First-principles data

## rocksalt strontium oxide
py-sc-fermi, on r2SCAN's energies with HSE06's band edges results
common logarithm of the number of conduction electrons per cubic centimetre at 300 K: 19.5
depth of EF below the CBM at 300 K: -0.01 eV
log₁₀ of the number of donor atoms incorporated in the lattice per cubic centimeter: 19.5

## lead titanium oxide Pb4TiO10 (P-1, triclinic)
py-sc-fermi, on r2SCAN's energies with HSE06's band edges results
common logarithm of the number of conduction electrons per cubic centimetre at 300 K: 20.6
depth of EF below the CBM at 300 K: -0.95 eV
log₁₀ of the number of donor atoms incorporated in the lattice per cubic centimeter: 20.6

## magnesium zinc tin oxide MgZnSnO4 (P4122, tetragonal), put: donor, on: cation, density: saturated, kelvin: 300, level: hse06-edges
py-sc-fermi, on r2SCAN's energies with HSE06's band edges results
common logarithm of the number of conduction electrons per cubic centimetre at 300 K: 15.3
log₁₀ of the number of donor atoms incorporated in the lattice per cubic centimeter: 18.9
depth of EF below the CBM at 300 K: 0.20 eV